compound & space group & functional & frequency of the lowest Γ-point optical mode (negative values denote imaginary frequencies) [cm-1] \\
\hline
Sn2In6Mg & P-3m1, #164 & DFT (LDA) & 18.60 \\
Fe2Sc3Mg & P4/mmm, #123 & SevenNet-0 (machine-learned potential) & 47.18 \\
Ba2Pd6GeAs & R-3m & DFT (PBEsol) & 42.67 \\
RuIr2NiAl4 & P4mm & MACE-MPA-0 (machine-learned potential) & 78.35 \\
CrMo4Nb & P4/mmm, #123 & MACE-MPA-0 (machine-learned potential) & 91.79 \\
Zn5Ni2La & Immm, #71 & DFT (PBEsol) & 70.11 \\
Ni2RhTe6 & P-31m, #162 & PET-OMat-S (machine-learned potential) & 78.25 \\
Cu9NiPt2 & P-3m1, #164 & DFT (PBEsol) & 74.70 \\
Ta2HfN & P4/nmm, #129 & DFT (PBEsol) & 71.67 \\
Ti6C5O & C2/m & DFT (PBEsol) & 245.7 \\
ordered LaP0.8As0.2 & Immm, #71 & DFT (PBEsol) & 68.89 \\
Co7Ti6 & R-3m, #166 & MACE-MPA-0 (machine-learned potential) & 83.10 \\
AlMn2 & I4/mmm, #139 & PET-OMat-S (machine-learned potential) & 314.2 \\
LaBaNO & R3m, #160 & MACE-MPA-0 (machine-learned potential) & 54.02 \\
Ta3Nb4Co6 & R-3m & DFT (PBEsol) & 82.34 \\
CuYMgP2 & P3m1, #156 & DFT (PBEsol) & 102.1 \\